{"compound": "Ti2NbWCo2", "space_group": "I4/mmm", "method": "r2SCAN+rVV10", "remark": "doubtful: it includes the strain energy of another functional's geometry", "Ti3WCo2–Nb3WCo2 mixing energy (P4/mmm endmembers as reference) [meV/atom]": 28.69}